DFT results

1. In5N2PAs2 (Imm2): PET-MAD-S 1.6 (machine-learned potential) compression modulus 76 GPa
2. Fe4CoAl5 (P4/mmm): N12 density of electronic states g(E) within roughly 0.2 eV on either side of the Fermi level 0.970 states/eV per atom, spin polarisation near the Fermi level -62.81 %, maximum spin magnetic moment on a single atom 0.614 Bohr magnetons